crystal, space group, system, theory, V/N [Å3/atom]
Li2ZnSiS2Te2, #5, -, PET-MAD-S 1.6 (machine-learned potential), 23.4
BaPt3Cu2, #191, -1.2% uniaxial strain along [0001], PBEsol, 17.5